Computed values

| Formula | Space group | System | Functional | Unit-cell edge length a [Å] | Mean dopant–neighbour distance over the 8 closest atoms [Å] | Lattice volume change on a per-atom basis [%] |
|---|---|---|---|---|---|---|
| Na4PBr | R-3m | substitutional Te impurity at the Br site (TeBr), 1-in-4 replacement | DFT (PBEsol) | 4.853 | 3.131 | -0.469 |